| Crystal | Symmetry | Method | Elastic constant (C44) [GPa] |
|---|---|---|---|
| tetragonal SnGaPd2Sr | P4/nmm, tetragonal | DFT (r2SCAN) | 13.1 |